Calculations on Ge₃SbTe₆ (P2₁/m, #11) with r2SCAN+rVV10 yield a cell volume per atom of 29.7 A^3/atom.
Calculations on wurtzite-stannite Cu₂MnGeSe₄ with DFT-r2SCAN yield a cell volume per atom of 22.3 A^3/atom.
With DFT-HSE06, we obtain for ordered AgTa₀.₅Nb₀.₅O₃ (P4/mmm, #123) a cell volume per atom of 12.4 A^3/atom.
With DFT-r2SCAN, we obtain for ordered Mg₀.₅Cd₀.₅SiP₂ (I4̄, #82) a cell volume per atom of 21.0 A^3/atom.
Calculations on Co₂Ta₄Se₁₃ (cobalt tantalum selenide) (C2/m, #12) with r2SCAN+rVV10 yield a cell volume per atom of 21.9 A^3/atom.
With DFT-r2SCAN, we obtain for Ca2HoTaO6 (P21/c) a cell volume per atom of 13.0 A^3/atom.
Calculations on LiCdAsO₄ (Cmcm, #63) with r2SCAN+rVV10 yield a cell volume per atom of 12.0 A^3/atom.
Calculations on InTa3O9 (P21/m) with DFT-r2SCAN yield a cell volume per atom of 12.1 A^3/atom.
Calculations on Ca₃RuO₆ (calcium ruthenium oxide) (P2₁/c, #14) with r2SCAN+U yield a cell volume per atom of 12.7 A^3/atom.
Calculations on ReGa₃₁Sb₂₄As₈ (Cm, #8) with r2SCAN+rVV10 yield a cell volume per atom of 26.8 A^3/atom.
Calculations on Nb₂C (niobium carbide) (Pnma, #62) with DFT-r2SCAN yield a cell volume per atom of 14.1 A^3/atom.
Calculations on Ba₄AuSn₁₁O₁₆ (barium gold tin oxide) (P1, #1) with DFT-r2SCAN yield a cell volume per atom of 19.7 A^3/atom.